Computed values

formula, symmetry, functional, refractive index at long wavelengths, electronic permittivity, refractive index at 589 nm, birefringence at long wavelengths, birefringence at 589 nm, Abbe number
UBr4F, No. 87, r2SCAN+rVV10 shifted to the HSE06 gap, 1.98, 3.92, 2.09, 0.428, 0.535, 10